First-principles data

1. AlCuBaF₆ (space group No. 149), P = 1.5 GPa: PBEsol volume 14.7 Å³/atom
2. PbHg₄Te₅ (space group No. 166), lattice fixed to that of Cd₄PbTe₅: HISS density of states N(E) averaged over approximately E_F ± 0.2 eV 0.328 states/eV per atom
3. C₂N₄O₄Se₃ (space group No. 15), lattice fixed to that of C₂N₄O₄S₃: HSE06+D3 average nearest-neighbor distance 1.435 Å, ⟨d_NN⟩ (Se site, 2-fold coordination) 1.768 Å
4. WLuBa₂O₆ (space group No. 123), -1% uniaxial deformation along [100]: r²SCAN computed E_gap 0.00 eV
5. TiTa (space group Pmmn): MS1 density of states N(E) averaged over approximately E_F ± 0.2 eV 1.351 states/eV per atom
6. Al₄NiCoRh₂ (space group No. 123): LDA density of states N(E) averaged over approximately E_F ± 0.2 eV 0.415 states/eV per atom
7. Ni₇Hf (space group No. 187), under +1.2% shear between [1-100] and [0001]: MACE-MPA-0 (machine-learned potential) strain energy 0.298 meV/atom, shearing stress (τ) 0.666 GPa
8. FePdMn₄ (space group No. 38): MACE-MPA-0 (machine-learned potential) formation energy per atom 0.06 eV per atom
9. TlMg₂SbN₄ (space group No. 31): r²SCAN volume 14.4 Å³/atom
10. Al₂IrCo (space group No. 139): r²SCAN crystallographic density D_x 10.14 g/cm3, average nearest-neighbor distance 2.526 Å, unit-cell edge length a 4.126 Å, c 11.73 Å, ⟨d_NN⟩ (Ir site, 8-fold coordination) 2.531 Å
11. Sn₂PbSrO₆ (space group No. 121): HSE06 strong-absorption onset (α = 10 μm⁻¹) 4.835 eV, reflectance (589 nm) 12.31 %, RI at 589 nm 2.081, extinction coefficient κ (λ = 589 nm) 0.000, RI at 193 nm 2.449, extinction coefficient κ (λ = 193 nm) 0.903
12. Cu2SO3 (space group P21/c), -1.6% biaxial strain in the (010) plane: r²SCAN median optical excitation energy 6.160 eV, strain energy 2.720 meV/atom, half-trace of the in-plane stress tensor (compression negative) -2.053 GPa
13. Al₄Ag₃InCo₂ (space group No. 38): HISS density of states N(E) averaged over approximately E_F ± 0.2 eV 0.225 states/eV per atom, spin polarization around the Fermi energy -12.28 %, maximum atom-resolved spin moment 1.482 μ_B
14. MoKCs₂Br₆ (space group No. 225): optPBE-vdW maximum atom-resolved spin moment 2.450 μ_B, Poisson's ratio ν_H in the Hill approximation 0.290, polycrystalline P-wave velocity 2.746 km s⁻¹, shear sound speed (polycrystalline) 1.492 km s⁻¹, Debye temperature (elastic) 147.9 K
15. Sc5Rh4Pd (space group P4/mmm): PBEsol density of states N(E) averaged over approximately E_F ± 0.2 eV 0.453 states/eV per atom
16. PtCo4Ni3 (space group P3m1): LDA (remark: doubtful: it includes the strain energy of another functional's geometry) formation energy per atom 0.09 eV per atom
17. In₅Zr₄Al (space group No. 123): r²SCAN crystallographic density D_x 7.324 g/cm3, average nearest-neighbor distance 3.121 Å, unit-cell edge length a 3.125 Å, c 22.42 Å, ⟨d_NN⟩ (Al site, 12-fold coordination) 3.155 Å
18. MoTaTe₄ (space group No. 38): r²SCAN+rVV10 volume 26.7 Å³/atom
19. Ga₅InTe₃Se₃ (space group No. 8): rev-vdW-DF2 formation energy per atom -0.41 eV per atom
20. NiYb₂BaO₅ (space group No. 71), +1.5% [001] uniaxial strain, lateral dimensions fixed: PBEsol (remark: 4f moments left out) total magnetic moment per atom 0.12 Bohr magnetons per atom
21. Zn₂Ba₂Se₃S (space group No. 12): PBEsol electron effective mass m* 0.31 m₀
22. K₂Ba₂SbBi (space group No. 99): LDA volume 45.4 Å³/atom
23. Al₂NiPt₂Ru₃ (space group No. 123): r²SCAN volume 13.5 Å³/atom
24. Ga₃Mg₃Si₂SbO₁₄ (space group No. 150): TM (remark: doubtful: it includes the strain energy of another functional's geometry) formation energy per atom -2.34 eV per atom
25. argyrodite Li₆PSe₅Cl: LDA formation energy per atom -0.94 eV per atom
26. CaEu2Al6Ge6 (space group P-31m), -1.5% biaxial strain in the (0001) plane: PBEsol volume 20.9 Å³/atom
27. Zn₃Co₂Mn (space group No. 65), -0.5% (001) biaxial strain: r²SCAN total magnetic moment per atom 1.05 Bohr magnetons per atom
28. GeBi₂Sb₂Te₇ (space group No. 164): r²SCAN computed minimum direct energy gap 0.365 eV
29. CuMn₂F₆ (space group No. 136): PBE+U volume 13.0 Å³/atom
30. tricarbon dioxide (C₃O₂) (space group No. 64): r²SCAN electron effective mass m* 1.52 m₀
31. K3Ag3SbAs (space group R3m), at 3 GPa: HSE06 relative change in volume ΔV/V_0 -10.18 %
32. CoNi (space group Pmma), at 10 GPa: LDA total magnetic moment per atom 1.12 Bohr magnetons per atom; vs measured: Co0.5Ni0.5 (alloy, Fm-3m) at ambient pressure: saturation moment per atom 1.14 μB